Computed values

crystal & space group & theory & remark & electron effective mass [mₑ] \\
\hline
In$_4$B$_3$P$_7$ & Imm2 & PBEsol & doubtful & 0.30 \\